First-principles data

Sc2InN3 (space group Immm), -3.6% uniaxial strain along [100], other dimensions held
functional: LDA
harmonic mean of the directional hole effective masses: 0.537 m_0
strain energy: 21.17 meV/atom
stress along the uniaxial loading direction (positive for tension): -17.18 GPa

HfSiO4 (space group Fmmm), under uniaxial strain of -2.4% in the [010] direction, other dimensions fixed
functional: r²SCAN
harmonic mean of the directional hole effective masses: 1.793 m_0
strain energy: 5.815 meV/atom
stress along the uniaxial loading direction (positive for tension): -3.051 GPa

InBNAs (space group P-6m2)
functional: LDA
remark: doubtful
harmonic mean of the directional hole effective masses: 0.242 m_0

Ga2B2N3As (space group Pmm2), pressurized to 2 GPa
functional: LDA
harmonic mean of the directional hole effective masses: 1.145 m_0

AlGe2TaO6 (space group Fm-3m), pressurized to 2.5 GPa
functional: LDA
harmonic mean of the directional hole effective masses: 0.402 m_0

MgScYO4 (space group Aem2), at 3 GPa
functional: r²SCAN
remark: doubtful
harmonic mean of the directional hole effective masses: 3.215 m_0

HfGe2SiO8 (space group Pmmm), with the lattice vectors of HfSn2SiO8
functional: mBJ
harmonic mean of the directional hole effective masses: 2.480 m_0

InB2N3 (space group Fmm2), on the lattice of GaB2N3
functional: rVV10
harmonic mean of the directional hole effective masses: 1.077 m_0